Calculated properties

HSE06 on r²SCAN geometries gives an H atom (neighbours In at 1.85 Å (which has 4 O); nearest O at 2.55 and 2.62 Å) with the most spin in its sphere at interstitial H (charge 0; as H on metal; nearest metals In at 1.8 Å, Ga at 3.0 Å, Ga at 3.6 Å, Zn at 3.6 Å and Zn at 4.3 Å) in low-density amorphous InGaZnO4 (4.75 g/cm³) (remark: a learned potential made the glass; the structure isn't a minimum in HSE06; this form is never the stable one in HSE06) a s-channel spin population in the atom's projector augmented-wave sphere of 0.256 electrons.
HISS gives the magnesium–tin complex (MgSi–SnSi) in alpha-quartz SiO2 (M_tot = 1 μ_B at q = -1, M_tot = 0 μ_B at q = -2, metastable state at q = -2) (remark: such values missed their lab check) a reorganisation energy λ for q = -1, starting at the q = -2 equilibrium geometry of 1.42 eV, a Huang–Rhys factor for lattice relaxation after the charge-state change -2 → -1, evaluated in charge state -1 of 73, a ħω_eff, charge state q = -1, along the -1/-2 configuration coordinate of 16 meV, a reorganisation energy λ for q = -2, starting at the q = -1 equilibrium geometry of 1.77 eV, a Huang–Rhys factor for lattice relaxation after the charge-state change -1 → -2, evaluated in charge state -2 of 110 and a ħω_eff, charge state q = -2, along the -1/-2 configuration coordinate of 13 meV.
rev-vdW-DF2 gives an ordered monolayer of the phosphonic acid C12H11O3P (R-PO(OH)2 → RPO3H* + ½ H2, R = biphenyl-4-yl) on bare Mo(110) (4.77 molecules per nm², 2 per cell) (remark: this kind of calculation missed its lab check; such tilts were far too large) a mean θ_tilt (tail axis to surface normal) of 10 °.
r²SCAN+rVV10 on rescaled rev-vdW-DF2 geometries predicts that O_Al in RhAl(110) (top surface layer, Al/Rh-terminated) (O displaced from the lattice site after relaxation) (remark: the same calculation in rev-vdW-DF2 missed its lab check on pure metals; metastable, as the impurity lies lower away from the site) has a substitutional formation energy E_f (μ_O from gaseous H2O minus H2, μ_Al from bulk solid Al) of 3.09 eV and an energy change on moving the impurity to this site from an equivalent site 4.3 Å below the surface of -2.44 eV.
scalar-relativistic PBE0 predicts that an isolated pair of neutral Fe and Nb atoms (lowest electronic state found, classical scattering by the repulsive part of the potential, by centre-of-mass energy) (remark: not checked against measurements) has a transport cross section at 100 eV of 3.50 Å², a transport cross section at 300 eV of 2.30 Å², a transport cross section at 1000 eV of 1.34 Å² and a transport cross section at 3000 eV of 0.706 Å².
DFT-r2SCAN gives a W atom (bonded to 3 O at 2.17 to 2.25 Å and 8 W at 2.71 to 3.22 Å; in the electrode's outer plane) in a stack of W(110)/a-SiO2/W(110) stack with 1.8 extra O atoms per nm² (remark: one small model of the interface; the stack has a lower, rebuilt form) a Bader atomic charge Q_B(W) in the electronic ground state of 0.70 e.
harmonic transition-state theory on RPBE//rev-vdW-DF2 predicts that the loss of one I atom from adsorbed AlFI to the Al/Ni-terminated NiAl(110) surface, leaving AlF* and I* has a log10 of the forward rate coefficient in s⁻¹ at 200 °C of 10.5, a log10 of the forward rate coefficient in s⁻¹ at 300 °C of 10.9, a log10 of the forward rate coefficient in s⁻¹ at 400 °C of 11.2 and a log10(k_rev/s⁻¹) at 300 °C, per site at unit coverages of 10.9.
LAK on r²SCAN geometries gives heavily antimony-doped 4H-SiC (P6_3mc) with 1.56% silicon-site substitution (7.6×10²⁰ cm⁻³) (dopants: neutral and periodic, site: hexagonal, neighbors: 4 C, lattice: undoped r2SCAN, site symmetry: 3m, SOC: off) (remark: the same calculation in HSE06 missed its lab check; another form is close in energy, and other methods may prefer it) a calculated dopant-induced band-gap change ΔE_g between host-derived band edges of -0.046 eV.